DFT results

Formula & Symmetry & Method & Cell volume per atom [Å³ per atom] \\
\hline
Zr4Au2In5 & P2/m & r²SCAN & 21 \\